{"compound": "NaPdHg", "space_group": "Imma", "method": "DFT-r2SCAN", "real relative permittivity (n² − k²) at 633 nm": -8.5, "imaginary part of the dielectric function at 633 nm": 14}